LDA predicts that a nanosheet of Bi1 F1 S1 in P3m1 (2L) (remark: doubtful) has an IP of 7.1 eV.

PBEsol predicts that Cl substituting for O in LaTiO3 in R-3c (1 in 18) has a substitutional energy of 4.3 eV.

r2SCAN predicts that Mo replacing Ta (Mo_Ta) in Nb1 Ta1 W6 in P4/mmm (1 out of 4) has a N(E) within ~0.4 eV of E_F of 0.381 states/eV per atom.

HSE06 predicts that Au replacing Cu (Au_Cu) in Al6 Cu1 Ni3 in P3m1 (1 out of 4) has a substitutional energy of -0.2 eV.

PBEsol gives Bi replacing Se (Bi_Se) (next to 4 Cd) in Cd7 Hg1 S6 Se2 in P3m1 (1 out of 6) (remark: doubtful: the moment doesn't fit the electron count, so bands are partly filled on this k-mesh) a cell spin magnetic moment of 0.736 Bohr magnetons and a largest atomic spin magnetic moment of 0.195 Bohr magnetons.

DD-RSH-CAM gives Mg8 O23 Se1 Si8 in Pm a theoretical E_gap (HOMO-LUMO) of 6.929 eV.

PBEsol+DMFT gives the (110) surface of FeCo2Ni in P4mm (7.0 Å film) a largest lasting magnetic moment of any d shell in the paramagnetic regime of 2.658 Bohr magnetons and a highest instantaneous on-site magnetic moment of the d electrons of 2.838 Bohr magnetons.

PET-OMAD-S (machine-learned potential) predicts that Cd2 Hg2 Mg5 Se10 Zn1 in Pm has an atomic volume of 27 Å³ per atom.

PBEsol predicts that a (10-11)-oriented film of As2 La1 Zn2 (roughly 10 angstroms thick, using the ordered phase's crystallographic axes, outermost zinc atoms replaced by magnesium) has a vacuum work function of 2.9 eV.

r2SCAN predicts that the (001) facet of Cs1 Te2 Ti1 in C2/c (11.8 Å slab) has a largest atomic spin magnetic moment of 1.012 Bohr magnetons.

PBEsol gives Al2 Ga3 In1 N6 in C2 a softest optical mode frequency at q = 0 (negative if unstable) of 144.3 cm⁻¹.

PBEsol gives neutral antisite Al on the P sublattice (Al_P) (next to 4 In) in Al1 As5 In6 P2 in Cm (42 atoms/cell) (remark: doubtful: the moment doesn't fit the electron count, so bands are partly filled on this k-mesh) a theoretical E_gap (HOMO-LUMO) of 0.000 eV.

PBEsol+DMFT gives Au1 Ga1 Pd1 Pt1 in P4mm a theoretical electronic band gap of 0.0 eV.

r2SCAN gives the (010) facet of Nd1 O2 in C2/m (4.0 Å slab) a surface energy of 1.0 J m-2.

PET-OMat-S (machine-learned potential) predicts that the (11-20) surface of Ir2Rh7 in P-31m (7.0 Å film) has a surface energy of 2.4 J m-2.

rVV10 predicts that a (11-20) film of MgHgI2 (about 8 Å thick (on the ordered crystal's own axes)) has an IP of 5.3 eV.